HSE06 gives V2WC2 (R3m, No. 160) a near-Fermi-level density of states (DOS, window half-width ≈ 0.2 eV) of 0.522 states/eV per atom.
HSE06 predicts that LiSnN (P63mc) has a mean atomic volume of 15.1 Å3/atom.
LDA predicts that Hf4PtPd (P4/mmm, No. 123) (remark: doubtful: it includes the strain energy of another functional's geometry) has a heat of formation of -0.62 eV/atom.
r2SCAN predicts that GeO2 (I4/m) (remark: without LO-TO splitting) has an ω_max(Γ) of 836 cm^-1. In the lab, GeO2 (rutile, P42/mnm) shows a highest zone-centre phonon of 870 cm⁻¹ (B2g Raman).